DFT results

a-In–Ga–Zn–O with cation ratio In:Ga:Zn = 2:1:1, O atom (bonded to 2 In and 2 Zn at 1.95 to 2.34 Å), defect-free, quenched sample 4; LAK on r2SCAN geometries (remark: such values missed their lab check; a learned potential made the glass); C_Q(¹⁷O) 1.20 MHz
amorphous SiO2 with 4.1 F per nm², etch step (*O)SiF3 + FNO(g) → *ONO + SiF4(g) (FNO breaking the last Si-O back bond; once the site has reacted with 1 HF), at the Si that starts bonded to F at 1.56, F at 1.57, F at 1.57 and O at 1.61 Å, whose 1.61 Å bond breaks, 1.45 nm² cell; r2SCAN+rVV10 (remark: this method missed its lab check on barriers; a lower path may exist; one patch of a glass that a learned potential made; one site of one small amorphous model; the surface is metastable, as it has a lower form); activation barrier relative to the adsorbed reactants 0.31 eV; ΔE_TS vs. isolated reactants 0.07 eV; transition-state energy relative to the adsorbed products 0.45 eV
hcp Ru (P63/mmc, no. 194), W substitutional next to a lattice vacancy, in the lowest form on its migration path; RPBE (remark: a rival form or path lies close; the same calculation in PBEsol missed its lab check); relaxation volume -1.9 Å^3
ZrN (Fm-3m, no. 225), Pt solute, rich limits set by the pure elements or spontaneous vacancies, ignoring other compounds; optB86b-vdW on r2SCAN geometries (remark: not checked against measurements); Zr-rich equilibrium activation enthalpy of interstitial diffusion, with its most stable site as the zero of energy 7.84 eV; N-rich equilibrium activation enthalpy of interstitial diffusion, with its most stable site as the zero of energy 7.78 eV
p(2×2)-O/Ir(111) (0.25 ML, fcc hollow), Cl atom (in Cl4Ta; bonded to Ta, and to Ir of the surface; Cl-Ta 2.79 Å, Cl-surface Ir 2.37 Å) of reacted TaCl5 (split into Cl4Ta (on Ir and O) and Cl (on Ir)), coverage 0.98 per nm²; RPBE ΔSCF on r2SCAN+rVV10 geometries (remark: its lab check passed, but had no case like this; other products may be lower); chlorine 2p3/2 electron binding energy below the Fermi level after calibration against a single experimental peak 197.67 eV
gas-phase conversion of Rh(CH2CHCH2)(CO)2 to Rh(NH2NH)(CO)2 via protonolysis by N2H4 with release of CH3CHCH2; transition-state theory with Eckart tunneling on PBE0-D3(BJ)//ωB97X-D3(BJ) (remark: the same calculation in ωB97M-V missed its lab check on rates); log₁₀ of the second-order rate constant (cm³ molecule⁻¹ s⁻¹) in the infinite-pressure limit at 100 °C -22.5; log₁₀ of the second-order rate constant (cm³ molecule⁻¹ s⁻¹) in the infinite-pressure limit at 200 °C -20.9; log₁₀ of the second-order rate constant (cm³ molecule⁻¹ s⁻¹) in the infinite-pressure limit at 300 °C -19.7; log₁₀ of the second-order rate constant (cm³ molecule⁻¹ s⁻¹) in the infinite-pressure limit at 400 °C -18.9
a-InGaZnO4 obtained at a quenching rate of 270 K ps⁻¹, O atom (bonded to 3 In and 1 Ga; 3.56 Å from the defect) at an O vacancy holding one H (charge +1; as H on metal; the missing O was bonded to 2 In and 1 Ga; nearest metals Ga at 1.9 Å, In at 2.3 Å, In at 2.6 Å, Zn at 2.8 Å and In at 3.1 Å); r²SCAN (remark: not checked against measurements; a learned potential made the glass; without the cell's charged background, about 0.2 eV higher per unit of positive charge; with the core hole its sign may differ); initial-state contribution to the O 1s binding energy shift from the average over O atoms in the defect-free film 0.56 eV; O 1s binding energy shift without final-state effects, relative to the same atom in the absence of the defect 0.16 eV
freestanding (111)-oriented Hf0.5Zr0.5O2 thin film 5 cation layers thick, cut from the ferroelectric orthorhombic Pca2_1 phase, polar axis c, Hf and Zr in alternate planes, with 1 × (3 O replaced by 2 N) on each face per 45 Å² cell; r2SCAN+rVV10 (remark: not checked against measurements; includes the effect of the field from its faces' net charge); slab excess energy over the bulk crystal and isolated NH3 and H2O at 0 K, divided by the combined area of both faces 3.446 J m⁻²; energy with respect to the bulk monoclinic (P21/c) phase and isolated NH3 and H2O molecules at 0 K 1015.0 meV per cation; energy to replace 3 O of the bare film with 2 N, using NH3 and producing H2O (negative if favored) 5.054 eV
ZrO2 (polar orthorhombic Pca2₁) doped with Gd on 6.25% of the cation sublattice and charge-balanced by vacancies on 1.56% of O sites, (001) film at -1% biaxial strain, one quasi-random Zr30Gd2O63 cell, lowest unconstrained path found for polarization reversal in 32 formula units; HSE06 on r2SCAN+rVV10 geometries (remark: 4f levels left out); computed band gap (at the transition state) 5.43 eV
aqueous-phase [RuF(H2O)5]+, octahedral, singlet; ωB97M-V/SMD//B3LYP-D4 with no outer waters; WBO(Ru–F) 0.36; smallest WBI between Ru and a coordinated water molecule 0.26; maximum ruthenium–water bond order (Wiberg) 0.29
Al3Ti (I4/mmm, no. 139), (213) facet, outer planes as cut: Al/Ti/Al/Al at depths of 0.0/0.4/0.7/1.1 Å, axes: 3.8 × 3.8 × 8.6 Å; RPBE//rev-vdW-DF2 (remark: not checked against measurements); specific surface energy (at mid-range chemical potentials) 1.71 J m⁻²
Pd2In3 (P-3m1), r2SCAN structure; LAK + Boltzmann transport with a constant mean free path (remark: the same calculation in r2SCAN missed its lab check); 295 K Hall concentration (unsigned, from the mean Hall coefficient) 2.53 ×10²² cm⁻³; Hall mobility per nanometre of carrier mean free path (T = 295 K) 1.64 cm²/(V s)